Computed values

According to GGA-PBEsol, ScAlO3 (R3c) has a hole mass (harmonic mean over directions) of 1.106 m_e, a shear modulus (Hill average) of 105.4 GPa, a Young's modulus (Hill average) of 267.1 GPa, an elastic constant C11 of 386.2 GPa and an elastic constant C12 of 177.2 GPa. When ScAlO3 (perovskite, Pnma) is measured, the shear modulus is 140 GPa (isotropic aggregate).
According to DFT-LDA, a neutral Ge-on-Si antisite defect (site 2 of 2) in ordered Ge0.5Si2.5N4 (I-4, no. 82) (supercell size: 28 atoms, reference: pure elements) (remark: doubtful: it includes the strain energy of another functional's geometry) has a defect formation energy of 2.5 eV.